{"formula": "Cu4GeS4", "sg": "P21/c", "xc": "r²SCAN+rVV10", "formation energy from the elements [eV/atom]": -0.3}